Calculated properties

Formula, Symmetry, observed, Theory, Remark, Result
Ag3K3Sb2, R-3m, -, HSE06, -, atomic volume 32 Å3/atom
CoNiBa2O6, Pmma, -, r2SCAN, -, atomic volume 13 Å3/atom
Ga2Zn3Te2O12, C2, -, PBE, -, atomic volume 12 Å3/atom
Cu5Mn4F18, P21/c, -, r2SCAN, the magnetic order is undecided, net magnetization 0.6 Bohr magnetons per atom
Be4Eu3Si2As2, P-3m1, -, r2SCAN+rVV10, the magnetic order is undecided, net magnetization 1.9 Bohr magnetons per atom
SnZn2AuY2, P3m1, -, r2SCAN, -, formation enthalpy -0.7 eV per atom
Cr3GdSi2, P6/mmm, -, r2SCAN, -, formation enthalpy -0.3 eV per atom
Hf2Re3Pt, P63/mmc, -, r2SCAN, -, formation enthalpy -0.5 eV per atom
UNb3, Fm-3m, -, r2SCAN, -, mass per unit volume 11.38 g/cm³; formation energy with respect to competing phases 114 meV atom⁻¹; cohesive energy of the solid 6.08 eV per atom; N(E_F) 0.85 per eV per atom
AlIn3N4, P21, -, r2SCAN, -, atomic volume 14 Å3/atom
iron(II) molybdate, I41md, FeMoO4 (phase not stated): formation enthalpy -1075 kJ/mol (298 K), r2SCAN+U, -, formation enthalpy -1.8 eV per atom
AgLi5S3, Imm2, -, DD-r2SCANH with spin-orbit coupling, -, calculated E_g 4.6 eV